First-principles data

AgHg2InS4 [I-42m]
functional: r²SCAN+D3(BJ)
computed width of the largest electronic gap close to E_F: 0.266 eV
computed HOMO-LUMO gap: 0.266 eV

BRu3 [Cmcm, #63]
functional: HSE06
computed bandgap energy: 0.00 eV